First-principles data

Task: estimate the r2SCAN result for hexagonal Ag5Ca3 (P-62m).
Answer: crystal density 5.73 g/cm3, decomposition energy (negative if stable) 27 meV atom⁻¹, cohesive energy (E_coh) 2.83 eV per atom and D(E_F) 0.34 per eV per atom

Q: What does r2SCAN give for orthorhombic NbSmN2(014) surface (Pnma)?
A: The electron work function is 3.29 eV.

Task: estimate the r2SCAN result for monoclinic Fe4GeAs3 (Pm).
Answer: shear elastic modulus 73 GPa and elastic modulus 169 GPa

Task: estimate the r2SCAN result for the (001) surface of La4Mg (I4/mmm).
Answer: r²SCAN ΔE_ads(H) -0.77 eV, r²SCAN ΔE_ads(Cl) -3.12 eV and E_ads(H) − E_ads(Cl) (r2SCAN) 2.35 eV

Task: estimate the r2SCAN result for orthorhombic TaTiN3(100) surface (Pnma).
Answer: valence band maximum below the vacuum level 6.02 eV

Task: estimate the r2SCAN result for tetragonal AlMg (P4/mmm).
Answer: net magnetic moment μ 0.00 μB/atom

Q: What does r2SCAN+rVV10 give for cubic Sc4GeTe3 (Pm-3m)?
A: The ΔE_f is -1.22 eV per atom.

Task: estimate the HSE06, as a correction to r2SCAN+rVV10 result for orthorhombic AlCdCuS3(011) surface (C222_1).
Answer: IP_HSE06 6.24 eV and E_vac − E_C (HSE06) 3.76 eV

Q: What does HSEsol give for monoclinic SnHf3O8 (P2)?
A: The net magnetic moment μ is 0.00 μB/atom.

Task: estimate the r2SCAN result for a neutral N vacancy in Zr2TiN (Immm).
Answer: total magnetic moment change ΔM upon vacancy formation 0.00 μ_B

Task: estimate the r2SCAN result for tetragonal ZnPdTi4 (P4/mmm).
Answer: bulk modulus B_0 135 GPa

Q: What does r2SCAN give for B2 IrTm(221) surface?
A: The electron work function is 3.37 eV.